First-principles data

- amorphous SiO2 surface model (OH coverage = 4.1 nm⁻²), band of the torsion of OH bonded to Si (one mode per cell) at the reacting site after the step O-H* + O-Hf(OH)3* → (O)2Hf(OH)2* + H2O (earlier: HfCl4 binds at O-H and loses Cl as HCl, then H2O replaces the grafted group's Cl with OH, releasing HCl (three times)), 1.5 nm² per periodic cell: r2SCAN+rVV10 (remark: not checked against measurements; one small patch, and a learned potential made the glass; the product may have lower forms) IR intensity per cell from the dynamic dipole normal to the surface 26 km/mol
- complex of one oxygen vacancy and 2 hydrogen atoms near the interface of orthorhombic-phase HfO2(100) on amorphous SiO2, d = 0.3 Å from interface 1, in the o-HfO2 region: TASK (remark: one site in one model; a metastable level in HSE06; the passivant doesn't stay bonded at the defect; includes a wider rearrangement of the stack; its depth differs with its charge; the same calculation in HSE06 missed its lab check) E(+4/+3) − Ev, orthorhombic HfO2 3.96 eV, E(+3/+2) − Ev, orthorhombic HfO2 0.79 eV
- baddeleyite (ZrO2), gallium substituting for zirconium complexed with an oxygen-site vacancy (Ga_{Zr}–V_{O}), charge -2, spin 1/2, on the O site with 3 Zr at a mean 2.09 Å, about C1 symmetry, nucleus: Ga with 2 O at 1.93 to 2.14 Å, part of the defect, 2.99 Å from the atom with the most spin: HSE06 CQ(⁶⁹Ga) -50.5 MHz, EFG asymmetry parameter η 0.84, local spin population from Voronoi analysis 0.059 electrons, atomic s spin population ρs (PAW sphere) -0.008 electrons, site-projected net spin of p character (PAW sphere) 0.017 electrons, d-orbital spin population in the atom's PAW sphere 0.003 electrons
- amorphous indium-gallium oxide (1:5 In:Ga), H atom (neighbours Ga at 1.71 Å (which has 4 O), In at 1.80 Å (4 O); nearest O at 2.25 and 2.37 Å) at interstitial H (charge -1; as H on metal; nearest metals Ga at 1.7 Å, In at 1.8 Å, Ga at 2.3 Å, In at 2.8 Å and Ga at 3.6 Å): r2SCAN (remark: such values missed their lab check, which had only other elements; a learned potential made the glass; usually not the lowest form at this charge) ²H quadrupolar coupling constant (C_Q) 0.073 MHz, EFG asymmetry parameter η 0.27
- wurtzite GaN, rhenium substituting for gallium (Re_{Ga}), charge +3, spin 1/2, about Cs symmetry, nucleus: Ga with 4 N at 1.91 to 2.08 Å, 3.25 Å from the atom with the most spin, mean of 2 alike: r2SCAN on HSE06 geometries (remark: the isotropic part lacks core polarization; in a test radical the isotropic part was over 25% off the all-electron value) ⁶⁹Ga isotropic hyperfine coupling 75.0 MHz, ⁶⁹Ga anisotropic hyperfine parameter b (A∥ = a + 2b) 6.18 MHz
- gas-phase dissociation Te(NEt2)(OH)⁺ → Te(NEt2)⁺ + OH: ωB97M-V//ωB97X-D3(BJ) (remark: not checked against measurements; a ground state's spin is unsure; spin-contaminated; the ion is at best metastable) dissociation energy at 0 K 2.68 eV
- Co at the CSL interface of Rh(111) with two graphene layers, interfacial area of 0.81 nm² per solute, 13:16 surface-cell matching, rotated 13.9°, strains of -1.6% and -1.6% applied to the graphene: RPBE+D4 (remark: not checked against measurements; an idealized interface, with no sites tried inside the graphene; its dispersion energy is unsure; its electronic state is unsure) E_seg,min (from a bulk Rh substitutional site, negative if bound) -0.19 eV
- a Si vacancy near the interface of HfO2/SiO2 on Si(110), 0.6 Å into the Si from interface 4, the lower (110) face of Si against SiO2, at a site bonded to 1 O + 3 Si: HSE06 (remark: one site in one model; one charge is only metastable; the defect moves or rebonds away from this site; includes a wider rearrangement of the stack; not converged with the cell's size; this method missed its lab check) energy of the +2/0 charge transition level above the valence-band maximum of silicon -0.03 eV, EC − Et (+2/0, Si) 1.16 eV, ε(+2/0) − E_VBM, a-HfO2 2.55 eV, energy from the +2/0 transition level up to the amorphous HfO2 CBM 3.00 eV, ε(+2/0) − E_VBM, a-SiO2 3.56 eV, energy from the +2/0 transition level up to the amorphous SiO2 CBM 3.91 eV
- the reaction Ir(EtCp)(CO)2* → Ir(cyclo[C(CHCH3)CHCHCHCH])(CO)2* + H* on Ir(111) precovered with 7.4 O per nm², 1.61 nm² cell: RPBE//rev-vdW-DF2 (remark: the reactant is unbound in this method, so this means little) forward activation barrier from the adsorbed reactant 1.30 eV
- ferroelectric orthorhombic HfO2, strontium substituting for hafnium complexed with tantalum substituting for hafnium (Sr_{Hf}–Ta_{Hf}), lowest-energy configuration for each charge state: DD-r2SCAN (remark: the supercell may bias an open shell's anisotropy; not checked against measurements) slope of defect formation energy vs. (001) biaxial tensile strain, charge state -2, Fermi level at VBM -248 meV/%, slope of defect formation energy vs. tensile strain, uniaxial stress along [100], charge -2, Fermi level at the valence band edge -21 meV/%
- O-vacancy defect near the interface of an amorphous ZrO2 film on amorphous SiO2, d = 5.7 Å from interface 2 into a-ZrO2, local coordination 3 × Zr: HISS (remark: one site in one model; the same calculation in HSE06 missed its lab check) ε(+1/0) − E_VBM, a-ZrO2 4.09 eV
- adsorbate-free Co (0001) facet, surface Co atom (bonded to H and 9 Co; level with the adsorbate-free surface's top heavy atom; one of 2 alike) beside the adsorbed product of the step OMe* → H2C=O* + H* (earlier: OMe is adsorbed alone), coverage 1.19 × 10¹⁴ cm⁻²: RPBE ΔSCF on r2SCAN+rVV10 geometries (remark: its calibration, in a metal, may not carry over; the product may have lower forms; about the mean of a spin-split line) BE(Co 2p3/2) relative to the Fermi edge with single-line experimental calibration 778.12 eV
- diamond-cubic Ge (space group Fd-3m), vanadium in an interstitial position, at the measured lattice, charge +2, spin 3/2, about Td symmetry, nucleus: V with 10 Ge at 2.58 to 2.86 Å, part of the defect and with the most spin: DD-PBE0 on HSE06 geometries (remark: not checked against measurements) quadrupole coupling constant e²qQ/h for ⁵¹V 0.00 MHz
- EtSH adsorbed on a free monolayer of MoSe2, undissociated, 0.66 molecules/nm²: r2SCAN+rVV10 net Bader charge of the adsorbate 0.00 e, vacuum energy level shift on adsorption 0.04 eV
- 4H-SiC, tantalum substituting for silicon (Ta_{Si}), 4H polytype, charge -1, spin 1, on the quasi-cubic site of Si, about C3v symmetry, nucleus: Ta with 5 C at 2.07 to 2.77 Å, part of the defect and with the most spin: HSE06 (remark: transition-metal guests' couplings missed their lab check; much of the isotropic part may be the PAW potential's error; the PAW potential made test molecules' isotropic parts too large; the orbital term is left out, and may be large; the isotropic part lacks core polarization; in a test radical the isotropic part was over 25% off the all-electron value) A(¹⁸¹Ta) principal component (smallest in magnitude) -167 MHz, intermediate-magnitude principal value of the ¹⁸¹Ta hyperfine coupling tensor -210 MHz, ¹⁸¹Ta A-tensor principal component with the largest absolute value -210 MHz
- AlSe/PtSe2 bilayer with AlSe in the GaSe structure on top, parallel, AbC BccB stacking, site letters run upward, cations lowercase and anions uppercase, layers constrained to equal in-plane lattice constants: LDA (remark: not checked against measurements) energy relative to AbC AbbA stacking 3.81 meV per unit cell, interlayer spacing d (between the facing atomic planes) 3.071 Å, ΔV (top vacuum − bottom vacuum) 182.6 mV, interlayer shear mode of rigid layers 14.2 cm^-1, wavenumber of the rigid-layer breathing mode 28.8 cm^-1
- zinc-blende AlAs (space group F-43m), C on As's site next to O on As's site, charge 0, Cs symmetry, local vibrational mode: the highest of 12 found about its light atoms, mainly a stretch of Al-C: RPBE at r2SCAN's lattice (remark: further local modes may be missing) harmonic vibrational frequency (64-site supercell, single k-point) 678 cm^-1
- (0001) surface of fluorinated α-Al2O3, 15.3 F atoms/nm², ligand transfer F* + Al(C2H5)3 → C2H5* + AlF(C2H5)2, which hands C2H5 to a top Al atom (originally bonded to 3 O and 3 F), 1.37 nm² slab cell: ωB97M-V//r2SCAN+rVV10 (remark: not checked against measurements) adsorption energy before reaction (negative if bound) -0.62 eV, energy of reaction from isolated reactants to desorbed products, with the surface in its most stable structure found 0.95 eV
- bare Ti(0001), reaction SiMe3(NMe2) → SiMe3* + NMe2* (dissociative adsorption), 1.19 nm² cell: r2SCAN+rVV10 (remark: r2SCAN+rVV10's magnetism here may be an artefact) ZPE correction to the reaction energy, separated reactants → product -0.08 eV
- gaseous Mg(NiPr2), name: (diisopropylamido)magnesium: ωB97M-V//ωB97X-D3(BJ) (remark: not checked against measurements) EA_adiab 1.07 eV
- bare W(110), S atom (bonded to 4 W of the surface) of reacted COS (split into CO (on W) and S (on W)), coverage 0.88 per nm²: r2SCAN+rVV10 (remark: other products may be lower) shortest S–W bond length to the surface 2.39 Å, longest S–W(surf) bond length 2.89 Å, height h above the top non-H atom of the adsorbate-free slab 1.7 Å
- SnCl2 + CH3SH → Sn(CH3S)Cl + HCl (gas-phase protonolysis): ωB97M-V//ωB97X-D3(BJ) enthalpy change of the reaction at 298 K 35.4 kJ mol⁻¹, Gibbs free energy change for the reaction at 100 °C and 1 bar 42.4 kJ mol⁻¹, Gibbs free energy change for the reaction at 200 °C and 1 bar 44.4 kJ mol⁻¹, Gibbs free energy change for the reaction at 300 °C and 1 bar 46.4 kJ mol⁻¹, Gibbs free energy change for the reaction at 400 °C and 1 bar 48.3 kJ mol⁻¹
- amorphous gallium-zinc oxide (5:1 Ga:Zn), Ga atom (bonded to 5 O; 2.90 Å from the defect) at an O vacancy holding two H (charge +2; as one H on metal and a hydroxyl; the missing O was bonded to 3 Ga; nearest metals Ga at 1.6 Å, Ga at 2.6 Å, Ga at 3.0 Å, Ga at 3.3 Å and Ga at 3.3 Å): r2SCAN (remark: not checked against measurements; a learned potential made the glass; without the cell's charged background, about 0.2 eV higher per unit of positive charge; with the core hole its sign may differ) initial-state Ga 1s core-level shift (CLS) from the mean Ga binding energy in the defect-free film 0.35 eV, Ga 1s binding energy shift without final-state effects, relative to the same atom in the absence of the defect 0.30 eV
- a shorted capacitor of polar (Pca21) ZrO2 (001) between Mo(110) electrodes, 8 cation planes thick, bcc Mo strained to fit the film, abrupt single-domain model, polarization counted from cubic fluorite, with 1 O added for each outermost cation at its top interface, polarized toward the top interface, at the interface that the polarization points away from: r2SCAN+rVV10 (remark: not checked against measurements) distance between the film's outermost cation plane and the first electrode plane 2.79 Å, intralayer buckling of the electrode's 1st layer 0.27 Å, σ_Bader (electrode half next to the interface) 3.04 e/nm², average Bader charge of the film's outermost O atoms -1.25 e, Δz_max of the film's O beyond its outermost cations 1.49 Å